Computed values

Al(Me-amd)(C2H5)2 adsorbed on Al-terminated NiAl(100), Me-amd: N,N'-dimethylacetamidinate
functional: rev-vdW-DF2
remark: a bond is so stretched that an adsorbate may be little more than its pieces
intra-adsorbate Al–N bond length: 2.01 Å